## K2RbScI6 in R3, No. 146, in the K2RbYI6 lattice
r2SCAN results
remark: without LO-TO splitting
ω_max(Γ): 191 cm⁻¹

## Ni8Al3B in P422, No. 89
MACE-MPA-0 (machine-learned potential) results
remark: without LO-TO splitting
ω_max(Γ): 518 cm⁻¹

## ZnInAlS4 in I-4, +1.5% biaxial strain in the (100) plane
r2SCAN results
remark: without LO-TO splitting
ω_max(Γ): 439 cm⁻¹

## Na2PbHgCl6 in R3, No. 146, under uniaxial strain of +0.75% in the [1-100] direction
PBEsol results
remark: without LO-TO splitting
ω_max(Γ): 238 cm⁻¹

## CuCd2GaS4 in I-4
HSE06 results
remark: without LO-TO splitting
ω_max(Γ): 346 cm⁻¹

## Cs2MoOF5 in I4mm, No. 107
r2SCAN results
remark: without LO-TO splitting
ω_max(Γ): 954 cm⁻¹

## CdSnSb2 in I-42d
r2SCAN results
remark: without LO-TO splitting
ω_max(Γ): 180 cm⁻¹

## Ti6MoWGe4 in C2/m
r2SCAN results
remark: without LO-TO splitting
ω_max(Γ): 331 cm⁻¹

## Rb2AuAs in Cmcm
r2SCAN results
remark: without LO-TO splitting
ω_max(Γ): 204 cm⁻¹

## VMnRu2 in P4/mmm, No. 123
MACE-MPA-0 (machine-learned potential) results
remark: without LO-TO splitting
ω_max(Γ): 243 cm⁻¹

## Cu5InP in P4/mmm, No. 123
PBEsol results
remark: without LO-TO splitting
ω_max(Γ): 327 cm⁻¹

## MgHgZn2S4 in I-42m, No. 121
PBEsol results
remark: without LO-TO splitting
ω_max(Γ): 372 cm⁻¹

## Pd4Si3Ge in Pm, No. 6
PBEsol results
remark: without LO-TO splitting
ω_max(Γ): 370 cm⁻¹

## SnGe5 in P3m1, at 6 GPa
LDA results
remark: without LO-TO splitting
ω_max(Γ): 306 cm⁻¹

## Mg2In2O5 in R3m, No. 160, under uniaxial strain of +1.5% in the [0001] direction
PBEsol results
remark: without LO-TO splitting
ω_max(Γ): 675 cm⁻¹

## Sc2SbAs in R-3m, No. 166
LDA results
remark: without LO-TO splitting
ω_max(Γ): 262 cm⁻¹